Relaxed structures from a DFT study of TaSi2 (P6222); C40 structure, in tension along [10-10]

They can include metastable forms, forms that only their symmetry keeps from distorting, and reference structures, such as a clean host or a free molecule. Many lattices were held, and may come from another functional.

The crystal (TaSi2), relaxed in r2SCAN with its tensile strain held at 1% and its other strains free:
{"group": "C222", "cell": {"a": 4.771, "b": 8.358, "c": 6.544}, "sites": [["Si", "4h", 0, 0.158, 0.5], ["Si", "8l", 0.2375, 0.0788, 0.1665], ["Ta", "2c", 0, 0.5, 0.5], ["Ta", "4k", 0.25, 0.25, 0.8338]]}

The crystal (TaSi2), relaxed in r2SCAN with its tensile strain held at 2.5% and its other strains free:
{"group": "C222", "cell": {"a": 4.76, "b": 8.482, "c": 6.528}, "sites": [["Si", "4h", 0, 0.3425, 0.5], ["Si", "8l", 0.2377, 0.4216, 0.8337], ["Ta", "2d", 0, 0, 0.5], ["Ta", "4k", 0.25, 0.25, 0.1654]]}

The crystal (TaSi2), relaxed in r2SCAN with its tensile strain held at 5% and its other strains free:
{"group": "C222", "cell": {"a": 4.741, "b": 8.688, "c": 6.503}, "sites": [["Si", "4h", 0, 0.3436, 0.5], ["Si", "8l", 0.2382, 0.4217, 0.834], ["Ta", "2d", 0, 0, 0.5], ["Ta", "4k", 0.25, 0.25, 0.1644]]}

The crystal (TaSi2), relaxed in r2SCAN with its tensile strain held at 7.5% and its other strains free:
{"group": "C222", "cell": {"a": 4.719, "b": 8.895, "c": 6.484}, "sites": [["Si", "4h", 0, 0.1549, 0.5], ["Si", "8l", 0.2389, 0.0786, 0.1656], ["Ta", "2c", 0, 0.5, 0.5], ["Ta", "4k", 0.25, 0.25, 0.8363]]}

The crystal (TaSi2), relaxed in r2SCAN with its tensile strain held at 10% and its other strains free:
{"group": "C222", "cell": {"a": 4.697, "b": 9.102, "c": 6.463}, "sites": [["Si", "4h", 0, 0.1525, 0.5], ["Si", "8l", 0.24, 0.0797, 0.1652], ["Ta", "2c", 0, 0.5, 0.5], ["Ta", "4k", 0.25, 0.25, 0.8367]]}

The crystal (TaSi2), relaxed in r2SCAN with its tensile strain held at 12.5% and its other strains free:
{"group": "C222", "cell": {"a": 4.677, "b": 9.309, "c": 6.441}, "sites": [["Si", "4h", 0, 0.1492, 0.5], ["Si", "8l", 0.2414, 0.0813, 0.1647], ["Ta", "2c", 0, 0.5, 0.5], ["Ta", "4k", 0.25, 0.25, 0.8365]]}

The crystal (TaSi2), relaxed in r2SCAN with its tensile strain held at 17.5% and its other strains free:
{"group": "C222", "cell": {"a": 4.657, "b": 9.723, "c": 6.373}, "sites": [["Si", "4h", 0, 0.1401, 0.5], ["Si", "8l", 0.2479, 0.0883, 0.1632], ["Ta", "2c", 0, 0.5, 0.5], ["Ta", "4k", 0.25, 0.25, 0.8341]]}

The crystal (TaSi2), relaxed in r2SCAN with its tensile strain held at 15% and its other strains free:
{"group": "C222", "cell": {"a": 4.664, "b": 9.516, "c": 6.411}, "sites": [["Si", "4h", 0, 0.1452, 0.5], ["Si", "8l", 0.2439, 0.0839, 0.164], ["Ta", "2c", 0, 0.5, 0.5], ["Ta", "4k", 0.25, 0.25, 0.8358]]}

The crystal (TaSi2), relaxed in PBEsol with its tensile strain held at 1% and its other strains free:
{"group": "C222", "cell": {"a": 4.754, "b": 8.33, "c": 6.548}, "sites": [["Si", "4h", 0, 0.159, 0.5], ["Si", "8l", 0.239, 0.0793, 0.1665], ["Ta", "2c", 0, 0.5, 0.5], ["Ta", "4k", 0.25, 0.25, 0.8338]]}

The crystal (TaSi2), relaxed in PBEsol with its tensile strain held at 2.5% and its other strains free:
{"group": "C222", "cell": {"a": 4.742, "b": 8.454, "c": 6.532}, "sites": [["Si", "4h", 0, 0.1587, 0.5], ["Si", "8l", 0.2392, 0.0789, 0.1662], ["Ta", "2c", 0, 0.5, 0.5], ["Ta", "4k", 0.25, 0.25, 0.8346]]}

The crystal (TaSi2), relaxed in PBEsol with its tensile strain held at 5% and its other strains free:
{"group": "C222", "cell": {"a": 4.721, "b": 8.66, "c": 6.507}, "sites": [["Si", "4h", 0, 0.1579, 0.5], ["Si", "8l", 0.2396, 0.0787, 0.166], ["Ta", "2c", 0, 0.5, 0.5], ["Ta", "4k", 0.25, 0.25, 0.8359]]}

The crystal (TaSi2), relaxed in PBEsol with its tensile strain held at 7.5% and its other strains free:
{"group": "C222", "cell": {"a": 4.699, "b": 8.866, "c": 6.486}, "sites": [["Si", "4h", 0, 0.1567, 0.5], ["Si", "8l", 0.2402, 0.0791, 0.1656], ["Ta", "2c", 0, 0.5, 0.5], ["Ta", "4k", 0.25, 0.25, 0.8367]]}

The crystal (TaSi2), relaxed in PBEsol with its tensile strain held at 10% and its other strains free:
{"group": "C222", "cell": {"a": 4.676, "b": 9.072, "c": 6.465}, "sites": [["Si", "4h", 0, 0.1546, 0.5], ["Si", "8l", 0.2413, 0.0801, 0.1653], ["Ta", "2c", 0, 0.5, 0.5], ["Ta", "4k", 0.25, 0.25, 0.8372]]}

The crystal (TaSi2), relaxed in PBEsol with its tensile strain held at 12.5% and its other strains free:
{"group": "C222", "cell": {"a": 4.653, "b": 9.279, "c": 6.444}, "sites": [["Si", "4h", 0, 0.1518, 0.5], ["Si", "8l", 0.2427, 0.0817, 0.1648], ["Ta", "2c", 0, 0.5, 0.5], ["Ta", "4k", 0.25, 0.25, 0.8372]]}

The crystal (TaSi2), relaxed in PBEsol with its tensile strain held at 15% and its other strains free:
{"group": "C222", "cell": {"a": 4.635, "b": 9.485, "c": 6.418}, "sites": [["Si", "4h", 0, 0.1489, 0.5], ["Si", "8l", 0.2443, 0.0835, 0.1645], ["Ta", "2c", 0, 0.5, 0.5], ["Ta", "4k", 0.25, 0.25, 0.8371]]}

The crystal (TaSi2), relaxed in PBEsol with its tensile strain held at 17.5% and its other strains free:
{"group": "C222", "cell": {"a": 4.622, "b": 9.691, "c": 6.383}, "sites": [["Si", "4h", 0, 0.145, 0.5], ["Si", "8l", 0.2471, 0.0867, 0.1639], ["Ta", "2c", 0, 0.5, 0.5], ["Ta", "4k", 0.25, 0.25, 0.8362]]}

The crystal (TaSi2), relaxed in PBEsol with its tensile strain held at 20% and its other strains free:
{"group": "C222", "cell": {"a": 4.62, "b": 9.897, "c": 6.335}, "sites": [["Si", "4h", 0, 0.3607, 0.5], ["Si", "8l", 0.2477, 0.0918, 0.8373], ["Ta", "2d", 0, 0, 0.5], ["Ta", "4k", 0.25, 0.25, 0.1662]]}

The crystal (TaSi2), relaxed in PBEsol with its tensile strain held at 18.75% and its other strains free:
{"group": "C222", "cell": {"a": 4.621, "b": 9.794, "c": 6.359}, "sites": [["Si", "4h", 0, 0.3579, 0.5], ["Si", "8l", 0.2498, 0.4107, 0.8367], ["Ta", "2d", 0, 0, 0.5], ["Ta", "4k", 0.25, 0.25, 0.1651]]}

The crystal (TaSi2), relaxed in PBEsol with its tensile strain held at 16.31% and its other strains free:
{"group": "C222", "cell": {"a": 4.629, "b": 9.593, "c": 6.399}, "sites": [["Si", "4h", 0, 0.1466, 0.5], ["Si", "8l", 0.2462, 0.0853, 0.1641], ["Ta", "2c", 0, 0.5, 0.5], ["Ta", "4k", 0.25, 0.25, 0.8365]]}

The crystal (TaSi2), relaxed in RPBE with its tensile strain held at 1% and its other strains free:
{"group": "C222", "cell": {"a": 4.818, "b": 8.442, "c": 6.612}, "sites": [["Si", "4h", 0, 0.1585, 0.5], ["Si", "8l", 0.2383, 0.0791, 0.1665], ["Ta", "2c", 0, 0.5, 0.5], ["Ta", "4k", 0.25, 0.25, 0.8338]]}

The crystal (TaSi2), relaxed in RPBE with its tensile strain held at 2.5% and its other strains free:
{"group": "C222", "cell": {"a": 4.806, "b": 8.568, "c": 6.596}, "sites": [["Si", "4h", 0, 0.3419, 0.5], ["Si", "8l", 0.2385, 0.4213, 0.8337], ["Ta", "2d", 0, 0, 0.5], ["Ta", "4k", 0.25, 0.25, 0.1654]]}

The crystal (TaSi2), relaxed in RPBE with its tensile strain held at 5% and its other strains free:
{"group": "C222", "cell": {"a": 4.787, "b": 8.776, "c": 6.572}, "sites": [["Si", "4h", 0, 0.3427, 0.5], ["Si", "8l", 0.2389, 0.4214, 0.8339], ["Ta", "2d", 0, 0, 0.5], ["Ta", "4k", 0.25, 0.25, 0.1642]]}

The crystal (TaSi2), relaxed in RPBE with its tensile strain held at 7.5% and its other strains free:
{"group": "C222", "cell": {"a": 4.763, "b": 8.985, "c": 6.551}, "sites": [["Si", "4h", 0, 0.3441, 0.5], ["Si", "8l", 0.2397, 0.421, 0.8343], ["Ta", "2d", 0, 0, 0.5], ["Ta", "4k", 0.25, 0.25, 0.1634]]}

The crystal (TaSi2), relaxed in RPBE with its tensile strain held at 10% and its other strains free:
{"group": "C222", "cell": {"a": 4.74, "b": 9.194, "c": 6.53}, "sites": [["Si", "4h", 0, 0.1536, 0.5], ["Si", "8l", 0.2409, 0.0802, 0.1654], ["Ta", "2c", 0, 0.5, 0.5], ["Ta", "4k", 0.25, 0.25, 0.8369]]}

The crystal (TaSi2), relaxed in RPBE with its tensile strain held at 12.5% and its other strains free:
{"group": "C222", "cell": {"a": 4.718, "b": 9.403, "c": 6.507}, "sites": [["Si", "4h", 0, 0.1503, 0.5], ["Si", "8l", 0.2425, 0.0819, 0.1649], ["Ta", "2c", 0, 0.5, 0.5], ["Ta", "4k", 0.25, 0.25, 0.8367]]}

The crystal (TaSi2), relaxed in RPBE with its tensile strain held at 17.5% and its other strains free:
{"group": "C222", "cell": {"a": 4.694, "b": 9.821, "c": 6.44}, "sites": [["Si", "4h", 0, 0.1421, 0.5], ["Si", "8l", 0.2484, 0.0881, 0.1637], ["Ta", "2c", 0, 0.5, 0.5], ["Ta", "4k", 0.25, 0.25, 0.8348]]}

The crystal (TaSi2), relaxed in RPBE with its tensile strain held at 20% and its other strains free:
{"group": "C222", "cell": {"a": 4.696, "b": 10.03, "c": 6.391}, "sites": [["Si", "4h", 0, 0.1363, 0.5], ["Si", "8l", 0.2452, 0.4064, 0.1629], ["Ta", "2c", 0, 0.5, 0.5], ["Ta", "4k", 0.25, 0.25, 0.8321]]}

The crystal (TaSi2), relaxed in RPBE with its tensile strain held at 15% and its other strains free:
{"group": "C222", "cell": {"a": 4.703, "b": 9.612, "c": 6.478}, "sites": [["Si", "4h", 0, 0.1468, 0.5], ["Si", "8l", 0.2448, 0.0843, 0.1644], ["Ta", "2c", 0, 0.5, 0.5], ["Ta", "4k", 0.25, 0.25, 0.8363]]}
